## SrCaMg4 in P63mc
r2SCAN results
remark: doubtful
density of states within about 0.4 eV of the Fermi energy: 0.683 states/eV per atom

## trigonal YSc$_5$N$_6$ in #164
PBEsol results
density of states within about 0.4 eV of the Fermi energy: 0.041 states/eV per atom

## Pt10Tl2AsP in Pmmm
PBEsol results
density of states within about 0.4 eV of the Fermi energy: 0.252 states/eV per atom

## hexagonal MnB$_2$ in #191, neutral boron vacancy (V$_\text{B}$), supercell size: 24 atoms
LDA results
density of states within about 0.4 eV of the Fermi energy: 0.389 states/eV per atom
net spin magnetization integrated over the cell: 0.000 μ_B
largest atomic spin magnetic moment: 1.918 μ_B

## monoclinic SnBiSbTe$_4$ in #12
LAK results
density of states within about 0.4 eV of the Fermi energy: 0.354 states/eV per atom

## cubic Co$_3$NiSi$_8$ in #221, neutral nickel on the cobalt site (Ni$_\text{Co}$), supercell size: 24 atoms
rSCAN results
density of states within about 0.4 eV of the Fermi energy: 0.213 states/eV per atom

## L12 HfIr$_3$, neutral iridium vacancy (V$_\text{Ir}$), supercell size: 32 atoms
PBEsol results
density of states within about 0.4 eV of the Fermi energy: 0.783 states/eV per atom

## tetragonal LiFeP in #129
LDA results
density of states within about 0.4 eV of the Fermi energy: 0.496 states/eV per atom

## orthorhombic PtSi, (010) surface, t$_{film}$ = 5.4 Å
r2SCAN results
density of states within about 0.4 eV of the Fermi energy: 0.401 states/eV per atom

## cubic LiRhAl$_2$ in #225, neutral rhodium vacancy (V$_\text{Rh}$), supercell size: 32 atoms
PBEsol results
density of states within about 0.4 eV of the Fermi energy: 0.358 states/eV per atom

## rhombohedral ordered Zr$_{0.75}$Ti$_{0.25}$N in #166, hafnium at the zirconium position (Hf$_\text{Zr}$) (site 2 of 2), 1 out of 12
PBE results
density of states within about 0.4 eV of the Fermi energy: 0.357 states/eV per atom

## rhombohedral Li$_2$Si in #166, neutral lithium self-interstitial (Li$_\text{i}$), supercell size: 24 atoms
PBE results
density of states within about 0.4 eV of the Fermi energy: 0.203 states/eV per atom

## monoclinic GaAl$_6$ in #12, neutral gallium on the aluminum site (Ga$_\text{Al}$) (next to 10 Al and 2 Ga), supercell size: 35 atoms
PBEsol results
density of states within about 0.4 eV of the Fermi energy: 0.391 states/eV per atom

## Ba2TiNbO6 in Cmmm, P substituting for O (next to 2 Ti), 1 in 18
PBE results
density of states within about 0.4 eV of the Fermi energy: 0.182 states/eV per atom

## trigonal ordered NbS$_{0.75}$Se$_{1.25}$ in #156
LDA results
remark: doubtful
density of states within about 0.4 eV of the Fermi energy: 0.711 states/eV per atom

## orthorhombic ordered TiW$_{0.5}$Mo$_{0.5}$Si$_2$ in #25, neutral silicon vacancy (V$_\text{Si}$) (next to 2 Mo, 6 Si, 2 Ti and 2 W), supercell size: 32 atoms
PBEsol results
density of states within about 0.4 eV of the Fermi energy: 0.549 states/eV per atom

## SnGe3 in P63mc
PBE+D3(BJ) results
density of states within about 0.4 eV of the Fermi energy: 0.099 states/eV per atom

## Mo in Im-3m, Zn substituting for Mo, 1 in 32
PBEsol results
density of states within about 0.4 eV of the Fermi energy: 0.636 states/eV per atom

## orthorhombic Ti$_2$TaVSi$_4$ in #25, neutral silicon on the titanium site (Si$_\text{Ti}$) (next to 8 Si and 4 V), supercell size: 32 atoms
r2SCAN results
density of states within about 0.4 eV of the Fermi energy: 0.521 states/eV per atom

## zinc blende Sn$_{0.5}$Ge$_{0.5}$
PBEsol results
density of states within about 0.4 eV of the Fermi energy: 0.068 states/eV per atom
ΔE$_{mix}$ vs. Fd$\bar{3}$m Ge and Fd$\bar{3}$m Sn: 25.43 meV per atom

## Sr2TiMoO6 in I4/m, neutral O vacancy (site 1 of 2), 30-atom cell
r2SCAN results
density of states within about 0.4 eV of the Fermi energy: 0.391 states/eV per atom

## trigonal ordered HfTa$_{0.5}$Nb$_{0.5}$N$_2$ in #156, neutral niobium vacancy (V$_\text{Nb}$), supercell size: 32 atoms
PBE results
density of states within about 0.4 eV of the Fermi energy: 0.309 states/eV per atom

## orthorhombic Ti$_2$CN in #59
PBE results
density of states within about 0.4 eV of the Fermi energy: 0.298 states/eV per atom

## tetragonal Zr$_3$Ga$_2$ in #127, silicon at the gallium position (Si$_\text{Ga}$), 1 out of 12
PBEsol results
density of states within about 0.4 eV of the Fermi energy: 0.997 states/eV per atom

## cubic LiAg$_7$ in #225, indium at the silver position (In$_\text{Ag}$) (next to 12 Ag), 14.3% In substitution
r2SCAN results
remark: doubtful
density of states within about 0.4 eV of the Fermi energy: 0.227 states/eV per atom

## rhombohedral ordered Ta$_{0.5}$Nb$_{0.5}$C in #166, boron at the carbon position (B$_\text{C}$), 1 out of 14
r2SCAN results
density of states within about 0.4 eV of the Fermi energy: 0.316 states/eV per atom

## trigonal ordered W$_{0.5}$Mo$_{0.5}$N in #156
PBE results
density of states within about 0.4 eV of the Fermi energy: 0.691 states/eV per atom

## orthorhombic NbWCN in #51
PBEsol results
density of states within about 0.4 eV of the Fermi energy: 0.251 states/eV per atom

## cubic Ag in #225, neutral nitrogen in an interstitial position (N$_\text{i}$), supercell size: 27 atoms
rev-vdW-DF2 results
remark: doubtful
density of states within about 0.4 eV of the Fermi energy: 0.326 states/eV per atom

## tetragonal BaMg$_2$Zn$_2$Si$_3$ in #115, yttrium at the barium position (Y$_\text{Ba}$), 1 out of 4
PBEsol results
density of states within about 0.4 eV of the Fermi energy: 0.210 states/eV per atom

## TaPbS2 in P63/mmc, neutral Pb-on-S antisite, 32-atom cell
PBE results
density of states within about 0.4 eV of the Fermi energy: 0.364 states/eV per atom

## cubic ScTaMo$_4$ in #216, tungsten at the molybdenum position (W$_\text{Mo}$), 6.25% W substitution
revPBE results
density of states within about 0.4 eV of the Fermi energy: 0.566 states/eV per atom